{"compound": "Mo2V", "space_group": "I4/mmm, tetragonal", "method": "RPA@PBEsol", "remark": "doubtful: it includes the strain energy of another functional's geometry", "energy of formation [eV per atom]": -0.1}
{"compound": "Pd3ScCd2", "space_group": "P4/mmm, tetragonal", "method": "HSE06", "remark": "doubtful: it includes the strain energy of another functional's geometry", "energy of formation [eV per atom]": -0.8}
{"compound": "Al2In4SbPAs4", "space_group": "Cm", "method": "r2SCAN+rVV10", "energy of formation [eV per atom]": -0.4}
{"compound": "K2O", "space_group": "P4_2/mnm, tetragonal", "method": "MACE-MPA-0 (machine-learned potential)", "energy of formation [eV per atom]": -1.1, "experimental value": "K2O (Fm-3m): formation enthalpy = -361.5 kJ/mol (298 K)"}
{"compound": "TlUF6", "space_group": "R-3", "method": "r²SCAN", "energy of formation [eV per atom]": -3.4}
{"compound": "Al2TaTi3C2", "space_group": "P-3m1, trigonal", "method": "vdW-DF2", "energy of formation [eV per atom]": -0.7}
{"compound": "ordered NaIn0.5Ga0.5Te2", "space_group": "I-42m, tetragonal", "method": "SCAN+rVV10", "energy of formation [eV per atom]": -0.6}
{"compound": "VHfSi", "space_group": "P4/nmm, tetragonal", "method": "MS-B86bl", "energy of formation [eV per atom]": -0.7}
{"compound": "Ti3Co5", "space_group": "Cmmm", "method": "BEEF-vdW", "remark": "doubtful: it includes the strain energy of another functional's geometry", "energy of formation [eV per atom]": -0.3}
{"compound": "AuNi2", "space_group": "P-3m1, trigonal", "method": "r²SCAN", "energy of formation [eV per atom]": 0.2}
{"compound": "SrTeF6", "space_group": "C2/m, monoclinic", "method": "optB88-vdW", "remark": "doubtful: it includes the strain energy of another functional's geometry", "energy of formation [eV per atom]": -2.8}
{"compound": "Fe2NpGe2", "space_group": "I4/mmm, tetragonal", "method": "SevenNet-l3i5 (machine-learned potential)", "energy of formation [eV per atom]": 0.0}
{"compound": "NiPtHf2Si2", "space_group": "R3m, rhombohedral", "method": "WC", "remark": "doubtful: it includes the strain energy of another functional's geometry", "energy of formation [eV per atom]": -0.9}
{"compound": "CuMgO2", "space_group": "I4mm, tetragonal", "method": "LDA", "energy of formation [eV per atom]": -1.6}
{"compound": "LiTlGeF6", "space_group": "F-43m", "method": "PBEsol", "energy of formation [eV per atom]": -2.5}
{"compound": "CaAl2S4", "space_group": "I422", "method": "MACE-MPA-0 (machine-learned potential)", "energy of formation [eV per atom]": -1.4}
{"compound": "W3RuC2N2", "space_group": "P3m1, trigonal", "method": "PBEsol", "energy of formation [eV per atom]": -0.1}
{"compound": "SnLi2Te3", "space_group": "Cc, monoclinic", "method": "PBEsol", "energy of formation [eV per atom]": -0.5}
{"compound": "Co2Ni3", "space_group": "Cmmm, orthorhombic", "method": "AM05", "remark": "doubtful: it includes the strain energy of another functional's geometry", "energy of formation [eV per atom]": 0.1}
{"compound": "TaSn3Se8", "space_group": "P-3m1", "method": "HSE06+D3(BJ)", "remark": "doubtful: it includes the strain energy of another functional's geometry", "energy of formation [eV per atom]": -0.5}
{"compound": "Ti3CrC2N2", "space_group": "P3m1, trigonal", "method": "PBEsol", "energy of formation [eV per atom]": -0.8}
{"compound": "CrLaSe3", "space_group": "R-3, rhombohedral", "method": "r2SCAN+rVV10", "remark": "doubtful: it includes the strain energy of another functional's geometry", "energy of formation [eV per atom]": -1.5}
{"compound": "CrMoIr2", "space_group": "P2/m", "method": "optB88-vdW", "remark": "doubtful: it includes the strain energy of another functional's geometry", "energy of formation [eV per atom]": -0.3}
{"compound": "PtTe5", "space_group": "Cmmm", "method": "vdW-DF3-opt2", "energy of formation [eV per atom]": -0.1}
{"compound": "Hf6AlGa", "space_group": "P-6m2", "method": "BEEF-vdW", "remark": "doubtful: it includes the strain energy of another functional's geometry", "energy of formation [eV per atom]": -0.2}
{"compound": "C2Cl4N3P", "space_group": "Cmcm, orthorhombic", "method": "PET-OMat-S (machine-learned potential)", "remark": "doubtful: it includes the strain energy of another functional's geometry", "energy of formation [eV per atom]": -0.3}
{"compound": "Al4Ir2Fe", "space_group": "P4/mmm, tetragonal", "method": "r²SCAN", "energy of formation [eV per atom]": -0.7}
{"compound": "Pd8PtLi3", "space_group": "R-3m, rhombohedral", "method": "PBEsol", "energy of formation [eV per atom]": -0.1}
{"compound": "Bi2In7", "space_group": "P-31m, trigonal", "method": "LDA", "remark": "doubtful: it includes the strain energy of another functional's geometry", "energy of formation [eV per atom]": 0.1}
{"compound": "Sn3Ge3SeS3Te2", "space_group": "P1, triclinic", "system": "P1 order with 50% unlike pairs", "method": "LDA", "remark": "doubtful: it includes the strain energy of another functional's geometry", "energy of formation [eV per atom]": -0.3}
{"compound": "In3B2As2Sb3", "space_group": "R3m, rhombohedral", "method": "LDA", "remark": "doubtful: it includes the strain energy of another functional's geometry", "energy of formation [eV per atom]": 0.5}
{"compound": "TaHfGe", "space_group": "P4/nmm, tetragonal", "method": "LDA", "remark": "doubtful: it includes the strain energy of another functional's geometry", "energy of formation [eV per atom]": -0.6}